Within DD-RSH-CAM, a bromine atom occupying an oxygen lattice site in cubic La2O3 (remark: this charge state isn't settled) is found to have a d_min(Br–La), q = +1 of 2.77 Å, a distance of the Br atom from the lattice site, charge +1 of 0.63 Å, a d_min(Br–La), q = 0 of 2.77 Å and a distance of the Br atom from the lattice site, charge 0 of 0.62 Å.